Pt2Cu3Zn8 in C2/m by r²SCAN => average Bader volume of Pt 21.4 Å3, average Bader volume of Cu 13.1 Å3, average Bader volume of Zn 13.7 Å3
monoclinic Al3Ag4 in Cm, no. 8 by r²SCAN => average Bader volume of Ag 19.1 Å3, average Bader volume of Al 13.0 Å3
trigonal Cr2TlKO8 in P-3, no. 147 by r²SCAN => average Bader volume of K 19.7 Å3, average Bader volume of Tl 15.2 Å3, average Bader volume of Cr 7.4 Å3, average Bader volume of O 17.2 Å3
zinc-blende HgSe by r2SCAN+rVV10 => average Bader volume of Hg 27.3 Å3, average Bader volume of Se 30.7 Å3
Sr2Pd3Si in R-3m by r²SCAN => average Bader volume of Sr 17.4 Å3, average Bader volume of Pd 21.7 Å3, average Bader volume of Si 19.3 Å3
monoclinic OsCdNa2O6 in P2_1/c, no. 14 by r²SCAN => average Bader volume of Na 8.0 Å3, average Bader volume of Cd 14.0 Å3, average Bader volume of Os 8.8 Å3, average Bader volume of O 13.8 Å3
tetragonal ordered CsAlGe0.5Si0.5 in P4mm, no. 99 by r²SCAN => average Bader volume of Cs 39.1 Å3, average Bader volume of Al 10.4 Å3, average Bader volume of Ge 38.7 Å3, average Bader volume of Si 39.2 Å3
orthorhombic AlMoHf in Amm2, no. 38 by r²SCAN => average Bader volume of Hf 15.9 Å3, average Bader volume of Mo 23.0 Å3, average Bader volume of Al 13.7 Å3